DFT results

PoSbI (space group C2/m), substitutional tin impurity at the antimony site (SnSb), 1 in 12
functional: optB88-vdW
remark: doubtful: it includes the strain energy of another functional's geometry
ΔE_sub: 0.02 eV